DFT results

crystal; symmetry; system; method; remark; result
one carbon atom introduced into the amorphous TiSi structure; -; mean of the per-cell values; r2SCAN on a learned potential's geometries; "a learned potential made the glass; too high, as those sites weren't relaxed in DFT"; median energy of its other sites above the most stable 1.72 eV
low-density a-InGaZnO4 model with ρ = 5.53 g·cm⁻³; -; "O atom (of a hydroxyl; neighbours Zn at 1.97 Å (which has 4 O), In at 2.19 Å (5 O), In at 2.43 Å (4 O); H at 0.981 Å; 0.98 Å from the defect) at interstitial H (charge -1; as a hydroxyl; nearest metals Zn at 2.4 Å, In at 2.5 Å, In at 2.5 Å, In at 2.6 Å and Ga at 2.9 Å)"; HSE06 ΔSCF on r2SCAN geometries; "a learned potential made the glass; it may ionize in a larger cell; metals trap two of the electrons, and in HSE06 such forms are almost never as stable as charge +1; without the cell's charged background, about 0.2 eV higher per unit of positive charge"; core-level O 1s binding-energy shift (relative to its element's mean in the defect-free film) 1.31 eV
Ir on free-standing 1L h-BN with an H-passivated single-ring hexavacancy, one H on each of its 6 edge atoms; -; -; RPBE on r2SCAN+rVV10 geometries; "not checked against measurements; the top is a crossing of two electronic states; a trap on the path costs more to leave; assumes that the spin changes freely; leaving the opening costs more; this method shows no barrier at that structure"; barrier to pass through the sheet from where it lands -0.21 eV
vapor-phase N2H4 addition to WO2Cl2 producing WO(NH2NH)(OH)Cl2; -; -; ωB97X-D3(BJ); -; "reaction entropy at 298 K and 1 bar -174.5 J/(mol K); zero-point contribution to the reaction enthalpy 5.2 kJ/mol"
clean AlAs(001)-c(4×4)β; -; reaction 2 As (top layer) → As2(g) + a dimer vacancy (desorption of a group V dimer) at the two atoms of one dimer (bare As and bare As), the dimer is the middle one of its block, 1.28 nm² cell; r2SCAN+rVV10; for the first to leave a perfect terrace; zero-point correction to the reaction energy (to the separated products) -0.05 eV
antiperovskite Sc3InC; Pm-3m; -; r2SCAN + Boltzmann transport with electron-phonon scattering; "this method missed its lab check; its Fermi surface is small, so slight doping could change this greatly"; "phonon-limited resistivity at 295 K 27.4 μΩ cm; electron mean free path at 295 K, as ρλ over the phonon-limited resistivity 83.5 nm"
gaseous GeH(OMe)2; -; name: hydridodimethoxogermanium; ωB97X-D3(BJ); -; "Ge-H distance (center to ligand) 1.562 Å; shortest Ge-O distance (center to ligand) 1.771 Å; longest Ge-O distance (center to ligand) 1.786 Å; smallest H-Ge-O angle 105 degrees; largest H-Ge-O angle 109 degrees; O-Ge-O angle 104 degrees"
Si at the coincidence interface of Rh(111) with bcc Ta(110); -; one solute atom per 0.75 nm², matched at 6:5 surface cells, rotated by 19.5°, Ta strained by -0.4% and -2.4%; PBEsol; "the same calculation in r2SCAN missed its lab check; an idealized interface, with no sites tried inside the Ta; the conductor would break within itself first"; Rice-Wang change in the work of separation per solute atom (negative if embrittling) (solute on the Ta fracture surface) 1.03 eV
Cu; Fm-3m; S adatom on the (100) surface, unreconstructed vicinal (9 -1 1) surface, steps along [011], terrace width 11.4 Å, one S per 7.6 Å of step length, S at a step site, bound to 2 step-edge and 2 terrace Cu atoms; r2SCAN+rVV10 on rescaled PBEsol geometries; not checked against measurements; energy relative to its best terrace site 0.00 eV
amorphous Al2O3 with 7.2 OH per nm²; -; "reaction C5H9O2* + H* → tBuCOOH at a full inhibitor layer of pivalic acid (bound by tBuCOOH + OH* → C5H9O2* + H2O; 3.6 per nm²), 1.11 nm² cell"; transition-state theory on HSE06-D3(BJ)//r2SCAN+rVV10; "r2SCAN+rVV10 missed its lab check on layers' densities and losses; one patch of a glass that a learned potential made; the slab has a lower form"; "Arrhenius activation energy of the forward reaction (250 °C) 0.92 eV; log10 of the rate constant of the forward reaction in s⁻¹ (250 °C) 4.6; log10 of the reverse rate constant in s⁻¹ (250 °C) 9.5; Arrhenius activation energy of desorption of the gaseous product (250 °C) 0.97 eV; log10 of the rate constant of desorption of the gaseous product in s⁻¹ (250 °C) 8.9"
gaseous Rh(C2H4)(acac); -; acac: acetylacetonate; r2SCAN-D4//ωB97X-D3(BJ); -; energy of the triplet relative to the singlet 37.9 kJ/mol
process e⁻ + ScCl2(NCO) → ScCl2 + NCO⁻ (dissociative attachment, gas phase); -; -; r2SCAN-D4//ωB97X-D3(BJ); not checked against measurements; thermochemical threshold energy at 0 K 1.88 eV
AlN; -; B-vacancy pair (B_Al–V_Al), charge 0, spin 3/2, about C1 symmetry, nucleus: N with 3 Al at 1.86 to 1.88 Å, 3.76 Å from the atom with the most spin; HSE06; -; "principal ¹⁴N hyperfine value (smallest in size) -0.19 MHz; principal ¹⁴N hyperfine value (middle in size) -0.23 MHz; principal ¹⁴N hyperfine value (largest in size) 31.2 MHz; core-polarization part of the isotropic ¹⁴N hyperfine coupling -10.5 MHz"
a-SiO2 slab with 4.1 surface OH per nm²; -; "reaction O-[C4H12NSi]* + Ru(EtCp)(dmpd) → O-Ru(EtCp)* + [C4H12NSi]dmpd (Ru(EtCp)(dmpd) = (2,4-dimethylpentadienyl)(ethylcyclopentadienyl)ruthenium) at a full inhibitor layer of bis(dimethylamino)dimethylsilane (bound by SiMe2(NMe2)2 + H* → SiC4H12N* + C2H7N; 2.1 per nm²), less one molecule per cell,, A = 1.45 nm², P = 10 Pa"; transition-state theory on r2SCAN+rVV10; "not checked against measurements; from a constrained structure, not a true saddle; one patch of a glass that a learned potential made; the final products' energy is unknown; the reference layer relaxed to a lower form; the slab has a lower form; with estimated vibrations"; "log10 of the net rate per site in s⁻¹, ignoring competing reactions (150 °C) -35.5; log10 of the net rate per site in s⁻¹, ignoring competing reactions (250 °C) -29.0; log10 of the net rate per site in s⁻¹, ignoring competing reactions (350 °C) -24.6"
aqueous conversion of [PbF2(H2O)] (distorted trigonal pyramidal, singlet) to [PbF2(H2O)2] (seesaw, singlet); -; liquid water as the balancing species; LC-ωPBE-D3(BJ)/SMD//B3LYP-D4 with no outer waters; not checked against measurements; standard Gibbs energy change at 25 °C 11.2 kJ/mol
gas-phase reaction Si(tBu)(OMe)3 → SiH(OMe)3 + Me2C=CH2; -; -; transition-state theory on PBE0-D3(BJ); not checked against measurements; "log10 of the high-pressure rate constant in s⁻¹ (200 °C) -24.1; log10 of the high-pressure rate constant in s⁻¹ (300 °C) -17.7; log10 of the high-pressure rate constant in s⁻¹ (400 °C) -13.2"
a free-standing (001) film of 6 cation layers cut from polar orthorhombic (Pca21) HfO2; -; polar axis c, 1×2 cell, with 1 × (O²⁻ added on the positive face and O²⁻ taken off on the negative face) per 52 Å² cell; r2SCAN+rVV10; "not checked against measurements; the k-mesh can miss a band edge"; "electron affinity (from the bulk band edge, polarization's positive face) 2.64 eV; electron affinity (from the bulk band edge, polarization's negative face) 3.16 eV"
amorphous In-Ga mixed oxide with a molar In-to-Ga ratio of 1:5; -; "O atom (neighbours Ga at 1.81 Å (which has 3 O), Ga at 1.89 Å (4 O), In at 2.36 Å (6 O); 2.26 Å from the defect) at an O vacancy (charge +1; the missing O was bonded to 3 Ga; nearest metals Ga at 1.7 Å, Ga at 1.9 Å, Ga at 2.3 Å, In at 3.5 Å and Ga at 3.7 Å)"; HSE06 on r2SCAN geometries; "not checked against measurements; a learned potential made the glass; this form is never the stable one in HSE06"; "isotropic ¹⁷O hyperfine coupling -32.4 MHz; principal ¹⁷O hyperfine value (smallest in size) -15.4 MHz; principal ¹⁷O hyperfine value (middle in size) -15.8 MHz; principal ¹⁷O hyperfine value (largest in size) -66.2 MHz"
anatase (TiO2); -; Cu dopant on a Ti site (Cu_Ti), charge 0, spin 3/2, about C2v symmetry, nucleus: Ti with 6 O at 1.88 to 1.98 Å, 3.75 Å from the atom with the most spin, mean of 2 alike; PBEsol on HSE06 geometries; "hardly checked against measurements for such a metal; a lower, rearranged state exists"; "isotropic ⁴⁷Ti hyperfine coupling a -1.09 MHz; axial ⁴⁷Ti hyperfine coupling b (A∥ = a + 2b) -0.45 MHz"
MgO; -; Na dopant on a Mg site (Na_Mg), most stable geometry for each charge state; HSE06; "the supercell may bias an open shell's anisotropy; not checked against measurements"; "lowest principal value of the elastic dipole (positive if it expands the crystal) (charge 0) 4.8 eV; middle principal value of the elastic dipole (positive if it expands the crystal) (charge 0) 6.1 eV; highest principal value of the elastic dipole (positive if it expands the crystal) (charge 0) 7.1 eV"
Si-terminated tetragonal WSi2(112) surface with one Si atom at 4.4 Å depth replaced by Ag; -; -; RPBE on rescaled rev-vdW-DF2 geometries; the same calculation in rev-vdW-DF2 missed its lab check on pure metals; substitution energy (Ag taken from solid Ag, Si returned to solid Si) 3.00 eV
amorphous oxide with a metal composition of In:Ga:Zn = 10:1:1; -; "nearest metal to an H on metal at an O vacancy holding one H (charge -1; with two electrons trapped on metals)"; LAK on r2SCAN geometries; "such values missed their lab check, which had only other elements; a learned potential made the glass; most sites may ionize in a larger cell; some sites include a lasting rearrangement of the glass; most sites are probably less stable than at charge +1"; "size of the quadrupole coupling C_Q of ¹¹⁵In (mean over 7 sites where that is In) 207 MHz; size of the quadrupole coupling C_Q of ¹¹⁵In (lowest of 7 sites where that is In) 116 MHz; size of the quadrupole coupling C_Q of ¹¹⁵In (highest of 7 sites where that is In) 297 MHz; scatter (1σ) of the size of the quadrupole coupling C_Q of ¹¹⁵In (over 7 sites where that is In) 71 MHz"
one Br atom on substrate-free graphene with a hexagonal six-vacancy cluster and N_C substitutions at its 6 rim sites; -; at its landing site; r2SCAN+rVV10; within the noise; "harmonic wavenumber of the guest with the sheet held still (highest mode) 72 cm-1; harmonic wavenumber of the guest with the sheet held still (2nd highest mode) 53 cm-1; harmonic wavenumber of the guest with the sheet held still (3rd highest mode) 18 cm-1"
H transfer to the surface, SiH3OC(CH3)(CHC(CH3)(O))* → SiH2OC(CH3)(CHC(CH3)(O))* + H*, on Mo(110); -; -; harmonic transition-state theory on RPBE//rev-vdW-DF2; it probably has a faster way to split; "log10 of the backward rate constant in s⁻¹ (300 °C, per site at unit coverages) 10.7; log10 of the reaction probability per collision from the gas (300 °C) 0.0"
β-Si3N4; -; Rh at an interstitial site (Rh_i), spin state with total moment 1 μB for defect charge 0 and 0 μB for defect charge -1; HISS; this method missed its lab check; "transition level above valence band (0/-1) 4.80 eV; transition level below conduction band (0/-1) 1.83 eV"
decomposition of adsorbed CH2CH to adsorbed CH2 and adsorbed CH on Al/Co-terminated CoAl(110); -; -; harmonic transition-state theory on rev-vdW-DF2; this method missed its lab check on barriers; "log10 of the forward rate constant in s⁻¹ (200 °C) 0.7; log10 of the forward rate constant in s⁻¹ (300 °C) 2.9; log10 of the forward rate constant in s⁻¹ (400 °C) 4.5; log10 of the backward rate constant in s⁻¹ (300 °C, per site at unit coverages) 2.6"
monoclinic ZrO2; P21/c; interstitial C, charge +3, spin 1/2, about C1 symmetry, nucleus: C with 3 O at 1.35 to 1.39 Å and 3 Zr at 2.65 to 2.76 Å, part of the defect and with the most spin; HSE06; this charge is never the stable one; "principal ¹³C hyperfine value (smallest in size) 377 MHz; principal ¹³C hyperfine value (middle in size) 378 MHz; principal ¹³C hyperfine value (largest in size) 563 MHz; core-polarization part of the isotropic ¹³C hyperfine coupling -60.8 MHz"
reaction TaCp(NH)(CO)2* → TaCp(NH)(CO)* + CO* on N-terminated ε-TaN(10-11); -; -; optB88-vdW//rev-vdW-DF2; the same calculation in rev-vdW-DF2 missed its lab check; activation barrier from the adsorbed reactant 0.37 eV
a-SiO2 with one OH per six Si and one extra Ru atom; -; ground-state site in each structural model, averaged over models; r2SCAN+rVV10 on r2SCAN geometries; "not checked against measurements; the glass is a bond-switching model"; "transition level above valence band (+2/+1) 1.61 eV; transition level above valence band (+1/0) 3.24 eV; transition level above valence band (0/-1) 4.61 eV"
gas-phase reaction Hf(CH3)2Cp2 + Si(OH)(OSiH3)3 → Hf(OSi(OSiH3)3)(CH3)Cp2 + CH4; -; "second reactant: a molecular model of a lone silanol; surface modeled: silica"; ωB97X-D3(BJ); -; "activation entropy at 298 K and 1 bar (from separated reactants, singlet path) -236.8 J/(mol K); zero-point contribution to the activation enthalpy (from separated reactants, singlet path) 5.3 kJ/mol"
β-ZrF4(100) surface; -; reaction Zr(CO)* + CO(g) → Zr(CO)2* at a top Zr atom (originally bonded to 6 F), cell area 1.54 nm²; rev-vdW-DF2//r2SCAN+rVV10; not checked against measurements; reaction energy of the ligand's uptake -0.24 eV
reaction Rh(chd)* → Rh* + chd* on Rh(211); -; chd: 1,3-cyclohexadiene; rev-vdW-DF2; -; "Rh-C distance in the transition state (breaking bond) 2.50 Å; magnitude of the transition state's imaginary frequency (rigid slab) 74 cm-1; net Bader charge on the adsorbate in the transition state -0.13 e; zero-point correction to the forward barrier -0.03 eV"